Hf₅CN₄ in I4/mmm, neutral missing N atom (site 1 of 2), 50-site supercell; BEEF-vdW; density of states within about 0.4 eV of the Fermi level 0.276 states/eV per atom
Co₃Cu₃S₈ in R-3m, Cu-site Ni (6-fold site), on 1 of 6 sublattice sites; DFT (LDA); density of states within about 0.4 eV of the Fermi level 0.529 states/eV per atom
Ti₅CN₄ in I4/mmm, neutral missing Ti atom (next to 4 C and 2 N), 50-site supercell; DFT-HSE06; density of states within about 0.4 eV of the Fermi level 0.270 states/eV per atom
Mn₂Ge in P6₃/mmc; DFT-HSE06; density of states within about 0.4 eV of the Fermi level 0.562 states/eV per atom; spin polarisation near the Fermi level -50.71 %; largest spin moment on one atom 4.251 μB
TiWRh₃Co₃ in P-4m2; WC; density of states within about 0.4 eV of the Fermi level 0.869 states/eV per atom
LaIr₃Zn₂ in P6/mmm, neutral B at an interstitial site, 36-site supercell; vdW-DF-C09; density of states within about 0.4 eV of the Fermi level 0.696 states/eV per atom
La₂PtCu₃Al₄ in C222, Al-site Sn (site 2 of 3), on 1 of 12 sublattice sites; DFT-r2SCAN; density of states within about 0.4 eV of the Fermi level 0.570 states/eV per atom
Zr₁₂Ir₂TeSe₃ in P-6; DFT-r2SCAN; density of states within about 0.4 eV of the Fermi level 0.616 states/eV per atom; energy of mixing from Zr6IrTe2 and Zr6IrSe2 in the P-62m structure 4.824 meV/atom
SnSi₄C in Cm, neutral missing C atom (next to 4 Si), 36-site supercell; optB88-vdW; density of states within about 0.4 eV of the Fermi level 0.203 states/eV per atom
Ti2AlN in P63/mmc, Na substituting for Al, 1 in 8; DFT-HSE06; density of states within about 0.4 eV of the Fermi level 0.365 states/eV per atom
RhCoNi₄Al₆ in Pmm2, Ni-site Zn (site 4 of 4), on 1 of 8 sublattice sites; BEEF-vdW; density of states within about 0.4 eV of the Fermi level 0.437 states/eV per atom; spin polarisation near the Fermi level -3.32 %; net spin moment of the cell 1.339 μB; largest spin moment on one atom 0.581 μB
HfTi₃C₂ in P-3m1, neutral missing C atom (next to 2 Hf and 4 Ti), 36-site supercell; DFT-r2SCAN; density of states within about 0.4 eV of the Fermi level 0.789 states/eV per atom
MnFe6Ge in P-6m2, neutral Ge-on-Fe antisite (site 2 of 2), 24-atom cell; DFT-HSE06; density of states within about 0.4 eV of the Fermi level 0.327 states/eV per atom; spin polarisation near the Fermi level -36.02 %; net spin moment of the cell 60.97 μB; largest spin moment on one atom 4.017 μB
Ni9Si2Sb in P4/mmm, Co substituting for Ni (site 2 of 4), 5.56% Co; mBEEF; density of states within about 0.4 eV of the Fermi level 0.638 states/eV per atom
GdSnO in P4/nmm; DFT-HSE06 (remark: doubtful); density of states within about 0.4 eV of the Fermi level 0.183 states/eV per atom
FeN₂ in Pnnm; rMS-RPBEl; density of states within about 0.4 eV of the Fermi level 0.660 states/eV per atom
BaCaPdAg in C2; r2SCAN+D3(BJ); density of states within about 0.4 eV of the Fermi level 0.465 states/eV per atom
TiAl₃N₄ in I4/mmm, neutral missing N atom (next to 5 Al and 1 Ti), 40-site supercell; DFT-HSE06; density of states within about 0.4 eV of the Fermi level 0.188 states/eV per atom
BaMg₂AuZn in I4mm, neutral missing Mg atom, 25-site supercell; DFT-HSE06; density of states within about 0.4 eV of the Fermi level 0.555 states/eV per atom
VPd₂Au₂ in I4/mmm, neutral missing Pd atom, 25-site supercell; r2SCAN+D3(BJ); density of states within about 0.4 eV of the Fermi level 0.730 states/eV per atom
Co₄InSe₈ in F-43m, neutral antisite In on the Co sublattice, 26-site supercell; DFT-HSE06; density of states within about 0.4 eV of the Fermi level 0.318 states/eV per atom
YScSe₂ in P4/mmm, Se-site Te (next to 2 Sc and 4 Y), on 1 of 16 sublattice sites; DFT-HSE06; density of states within about 0.4 eV of the Fermi level 0.498 states/eV per atom
Ni₃CuAl₄ in Pmmm, Al-site Ge (next to 8 Ni), on 1 of 16 sublattice sites; DFT-HSE06; density of states within about 0.4 eV of the Fermi level 0.242 states/eV per atom
Pd₃In₇ in Im-3m, Pd-site Ga, on 1 of 12 sublattice sites; DFT-r2SCAN; density of states within about 0.4 eV of the Fermi level 0.222 states/eV per atom
MgLa2CoC in P4/mmm, B substituting for C, 1 in 6; BEEF-vdW; density of states within about 0.4 eV of the Fermi level 0.724 states/eV per atom
La₆YSe₈ in I4/mmm, neutral missing La atom, 30-site supercell; OFR2; density of states within about 0.4 eV of the Fermi level 0.457 states/eV per atom
Hf₂Zr₂O in P4/mmm, neutral missing Hf atom (14-fold site), 40-site supercell; rev-vdW-DF2; density of states within about 0.4 eV of the Fermi level 0.832 states/eV per atom
Sc₂MoGa₅ in I4mm, Sc-site Zr, on 1 of 8 sublattice sites; r2SCAN+rVV10; density of states within about 0.4 eV of the Fermi level 0.399 states/eV per atom
Hf₃Ti₇Ga₃Sb₃ in P-62m, Sb-site In, on 1 of 6 sublattice sites; DFT (LDA); density of states within about 0.4 eV of the Fermi level 0.815 states/eV per atom
Ba₂Ag₄BiAs₃ in P-4m2, neutral missing As atom (4-fold site), 30-site supercell; DFT-PBEsol; density of states within about 0.4 eV of the Fermi level 0.277 states/eV per atom
Zr₇C₃N₄ in Cm; r2SCAN+rVV10; density of states within about 0.4 eV of the Fermi level 0.226 states/eV per atom
La2In in Pnma; DFT-PBEsol; density of states within about 0.4 eV of the Fermi level 1.197 states/eV per atom